First-principles data

MgAl2Si6O16 (space group P1, #1) | r2SCAN + SOC | valence spin splitting 2 meV | conduction spin splitting 0.00 meV
C15H13FO3S (space group P-1, #2) | r2SCAN + SOC | valence spin splitting 0.00 meV | valence spin splitting coefficient α 0.00 eV Å | conduction spin splitting 0.00 meV | conduction spin splitting coefficient α 0.00 eV Å
SrGe2Br6 (space group P2_1/c, #14) | r2SCAN + SOC | valence spin splitting 0.00 meV | valence spin splitting coefficient α 0.00 eV Å | conduction spin splitting 0.00 meV | conduction spin splitting coefficient α 0.00 eV Å
Hg3SbI3 (space group Pm, #6) | r2SCAN + SOC | valence spin splitting 9 meV | valence spin splitting coefficient α 0.92 eV Å | conduction spin splitting 25 meV | conduction spin splitting coefficient α 0.89 eV Å
Tl2PbI4 (space group C2/m, #12) | r2SCAN + SOC | valence spin splitting 0.00 meV | valence spin splitting coefficient α 0.00 eV Å | conduction spin splitting 0.00 meV | conduction spin splitting coefficient α 0.00 eV Å
BiRhS (space group P2_13, #198) | r2SCAN + SOC | valence spin splitting 250 meV | conduction spin splitting 11 meV
Ce(PO4)Cl (space group C2/m) | r2SCAN + SOC | valence spin splitting 0.00 meV | valence spin splitting coefficient α 0.00 eV Å | conduction spin splitting 0.00 meV | conduction spin splitting coefficient α 0.00 eV Å
KAlTiO4 (space group P31c, #159) | r2SCAN + SOC | valence spin splitting 0.00 meV | conduction spin splitting 0.00 meV
RbLi2InBr6 (space group R-3, #148) | r2SCAN + SOC | valence spin splitting 0.00 meV | valence spin splitting coefficient α 0.00 eV Å | conduction spin splitting 0.00 meV | conduction spin splitting coefficient α 0.00 eV Å
C15H20N4 (space group C2/m, #12) | r2SCAN + SOC | valence spin splitting 0.00 meV | valence spin splitting coefficient α 0.00 eV Å | conduction spin splitting 0.00 meV | conduction spin splitting coefficient α 0.00 eV Å
CuScS2 (space group P2/m, #10) | r2SCAN + SOC | valence spin splitting 0.00 meV | valence spin splitting coefficient α 0.00 eV Å | conduction spin splitting 0.00 meV | conduction spin splitting coefficient α 0.00 eV Å
LiTl2NbS4 (space group Fddd, #70) | r2SCAN + SOC | valence spin splitting 0.00 meV | valence spin splitting coefficient α 0.00 eV Å | conduction spin splitting 0.00 meV | conduction spin splitting coefficient α 0.00 eV Å
C11H16O3 (space group C222_1, #20) | r2SCAN + SOC | valence spin splitting 1 meV | conduction spin splitting 1 meV
C6H18B10O2 (space group P-1) | r2SCAN + SOC | valence spin splitting 0.00 meV | valence spin splitting coefficient α 0.00 eV Å | conduction spin splitting 0.00 meV | conduction spin splitting coefficient α 0.00 eV Å
LiTlAl2Br8 (space group P-3, #147) | r2SCAN + SOC | valence spin splitting 0.00 meV | valence spin splitting coefficient α 0.00 eV Å | conduction spin splitting 0.00 meV | conduction spin splitting coefficient α 0.00 eV Å
CuC8H16S4Br (space group I4, #79) | r2SCAN + SOC | valence spin splitting 0.00 meV | conduction spin splitting 2 meV
CsNaPtAs2 (space group Cmcm, #63) | r2SCAN + SOC | valence spin splitting 0.00 meV | valence spin splitting coefficient α 0.00 eV Å | conduction spin splitting 0.00 meV | conduction spin splitting coefficient α 0.00 eV Å
AcCO (space group C2/m, #12) | r2SCAN + SOC | valence spin splitting 0.00 meV | valence spin splitting coefficient α 0.00 eV Å | conduction spin splitting 0.00 meV | conduction spin splitting coefficient α 0.00 eV Å
Cs2TlInBr6 (space group Fm-3m, #225) | r2SCAN + SOC | valence spin splitting 0.00 meV | valence spin splitting coefficient α 0.00 eV Å | conduction spin splitting 0.00 meV | conduction spin splitting coefficient α 0.00 eV Å
Rb3La3ZrSe8 (space group R-3m) | r2SCAN + SOC | valence spin splitting 0.00 meV | valence spin splitting coefficient α 0.00 eV Å | conduction spin splitting 0.00 meV | conduction spin splitting coefficient α 0.00 eV Å
lead selenide (space group I4/mmm, #139) | r2SCAN + SOC | valence spin splitting 0.00 meV | valence spin splitting coefficient α 0.00 eV Å | conduction spin splitting 0.00 meV | conduction spin splitting coefficient α 0.00 eV Å
C16H13NO3 (space group P-1, #2) | r2SCAN + SOC | valence spin splitting 0.00 meV | valence spin splitting coefficient α 0.00 eV Å | conduction spin splitting 0.00 meV | conduction spin splitting coefficient α 0.00 eV Å
Ca2InGaF8 (space group P2/m, #10) | r2SCAN + SOC | valence spin splitting 0.00 meV | valence spin splitting coefficient α 0.00 eV Å | conduction spin splitting 0.00 meV | conduction spin splitting coefficient α 0.00 eV Å
Ba4Sb2O9 (space group P6_3/m, #176) | r2SCAN + SOC | valence spin splitting 0.00 meV | valence spin splitting coefficient α 0.00 eV Å | conduction spin splitting 0.00 meV | conduction spin splitting coefficient α 0.00 eV Å